Simulation summary

## MoP (space group #187), WC-type structure, in tension along [10-10], other stresses relaxed
DFT-r2SCAN results
energy relative to the unstrained structure at 15% tensile strain: 231.5 meV per atom
energy relative to the unstrained structure at 17.5% tensile strain: 298.4 meV per atom
energy relative to the unstrained structure at 18.4% tensile strain: 324.3 meV per atom
energy relative to the unstrained structure at 20% tensile strain: 366.2 meV per atom
energy relative to the unstrained structure at 22.5% tensile strain: 429.8 meV per atom

## Ge, S–O defect pair (S_Ge–O_i), at the measured lattice, charge +2, atom: O with 2 Ge at 1.76 to 1.81 Å, part of the defect
HSE06 ΔSCF on r²SCAN geometries results
remark: such values missed their lab check; one k-point can split like atoms by about 0.3 eV
ΔE_B(O 1s) relative to O_i (q = 0): 0.74 eV

## O-site N dopant in a-InGaZnO4 (3 K/ps quench), at an O site originally bonded to Zn at 1.97 Å, In at 2.10 Å, In at 2.27 Å, In at 2.45 Å, Fermi level at the conduction band minimum, against ½N2 and ½O2
HISS results
remark: a learned potential made the glass; not checked against measurements, and a related check on crystals missed; a single hole may be bound too weakly; one site in one model
E_f (q = 0): 4.73 eV

## amorphous mixed oxide of indium, gallium and zinc in the atomic proportions 2:2:1, O atom (bonded to 1 Ga and 2 Zn; 2.98 Å from the defect) at interstitial H (charge +1; as a hydroxyl; nearest metals Zn at 2.4 Å, In at 2.4 Å, Zn at 2.6 Å, Ga at 2.7 Å and Zn at 2.9 Å)
DFT-r2SCAN results
remark: such values missed their lab check; a learned potential made the glass
¹⁷O NMR quadrupolar coupling parameter C_Q: 4.04 MHz
asymmetry parameter of the nuclear quadrupole interaction: 0.21

## bare Si0.5Ge0.5(100), with buckled dimers (p(2×2)), surface Si atom (bonded to 2 Si and Ge, and to N of the adsorbate; 0.6 Å below the adsorbate-free surface's top heavy atom) beside intact adsorbed pyridine, coverage 0.82 per nm²
HSE06 ΔSCF on r²SCAN+rVV10 geometries results
remark: one random arrangement of the alloy
Si 2p3/2 XPS binding energy referred to the vacuum level of the surface before adsorption and calibrated to a single measured peak: 104.83 eV
Si 2p3/2 binding energy shift relative to the substrate peak: 0.60 eV

## Os (space group #194), substrate-free layer, 1.73 nm thick, parallel to the (0001) plane, 8 atomic layers
DFT-r2SCAN results
remark: not checked against measurements
energy ΔE above the bulk crystalline phase (T = 0 K): 0.325 eV per atom
surface excess energy based on nominal area at 0 K: 3.20 J/m^2

## BO on Ru(10-15)
optB88-vdW//rev-vdW-DF2 results
remark: the same calculation in rev-vdW-DF2 missed its lab check
formation energy (gas-phase references: BH3, H2O, H2): -3.04 eV

## wurtzite Zn0.67Mg0.33O with Ga on 12.5% of the cation sites and compensating vacancies on 6.25% of the cation sites, stress-free, one quasi-random Zn23Mg16Ga6O48 cell
r²SCAN+rVV10 results
remark: not checked against measurements
static dielectric constant perpendicular to c at fixed strain: 7.17
static dielectric constant along c at fixed strain: 9.97